Computed values

compound	space group	system	method	remark	result
4H-SiC	P63mc	C on Si's site next to Ti on Si's site, in its lowest form at each charge	HSE06 hybrid DFT	not checked against measurements	formation enthalpy change ΔH_f of the defect (q = -1, E_F = E_VBM) at -1.5% hydrostatic volumetric strain -72 meV; formation enthalpy change ΔH_f of the defect (q = -1, E_F = E_VBM) at +1.5% hydrostatic volumetric strain 66 meV; E_form(ε_biax = -2%) − E_form(ε_biax = 0), (001) plane, q = -1, E_F = E_V -155 meV; E_form(ε_biax = +2%) − E_form(ε_biax = 0), (001) plane, q = -1, E_F = E_V -88 meV; formation enthalpy change of the defect in charge state -1 with uniaxial loading along [100] to -1% strain, preferred orientation, Fermi energy at the valence-band edge -107 meV; formation enthalpy change of the defect in charge state -1 with uniaxial loading along [100] to +1% strain, preferred orientation, Fermi energy at the valence-band edge -78 meV
cubic Cu (copper)	Fm-3m	ruthenium atoms randomly occupying copper lattice sites, 5.8 defects per 100 lattice sites	DFT (PBEsol)	-	typical d_NN(Ru–Ru) 3.20 angstrom; typical d_NN(Ru→Cu) 2.54 angstrom; typical d_NN(Cu–Cu) 2.51 angstrom
Ti diffusion along the coincidence interface of Cu(111) with β-Si3N4(0001)	-	matched at 9:1 surface cells, rotated by 0°, Si3N4 strained by -0.3% and -0.3%	r2SCAN meta-GGA	this method missed its lab check; an idealized interface	ΔE_sub of Ti relative to the most stable Ti state there 0.00 eV; ΔE(Ti_Cu–V_Cu) vs. the lowest-energy Ti configuration there 0.05 eV; ΔE of the Ti interstitial or interstitialcy vs. the most stable Ti configuration there 0.29 eV
isolated slab with 8 metal-atom layers built from bulk P42/nmc Hf0.5Zr0.5O2 in the (112) orientation	-	indices based on a 3.6 × 3.6 × 5.2 Å unit cell, alternating Hf/Zr layers, 1 NH substituted for O per 37 Å² on each side	one-shot HSE06 on r²SCAN+rVV10 orbitals and geometries	not checked against measurements; it may have no barrier to the lower form; sensitive to the arrangement of H; only metastable; the k-mesh can miss a band edge	ionisation energy I (mean of top and bottom faces) 6.65 eV; mean electron affinity of the two faces 1.34 eV; theoretical bandgap (counting any surface states) 5.31 eV
fluorinated m-HfO2(001) (7.6 bridging F nm⁻²) after exchange of 3.8 O nm⁻² for 2 F apiece	-	removal of one surface atom as HfF4(g), 1.05 nm² surface cell	rev-vdW-DF2//r²SCAN+rVV10	not checked against measurements; an upper bound; the starting surface has a lower form	E_removal (easiest site found, any ligands from the surface) 3.87 eV
surface reaction SiF2I* → SiF2* + I* over ZrSi2(021), Si-terminated, axes c < a < b	-	-	RPBE//rev-vdW-DF2	-	activation energy (E_a) relative to the adsorbed reactant state 0.38 eV
F on N's site with added H near the interface of Si3N4 on the polar faces of GaN	-	3.2 Å into the GaN from interface 1, the Ga face, (0001), of GaN against Si3N4	r2SCAN meta-GGA	one site in one model; a metastable level in HSE06; its depth differs with its charge; the same calculation in HSE06 missed its lab check	E_t − E_v (+3/+2), GaN 1.73 eV
Ru substituting for Ti at the coincidence interface of C54 TiSi2(001) with Ru(0001)	-	substituting on the most open Ti site, one solute atom per 0.79 nm², matched at 1:3 surface cells, rotated by 29.9°, Ru strained by 2% and 1.4%, with a the shortest axis and c the longest	r2SCAN meta-GGA	not checked against measurements; an idealized interface, with no sites tried inside the Ru	impurity segregation energy with respect to a substitutional lattice site in bulk TiSi2 (negative if bound) 0.06 eV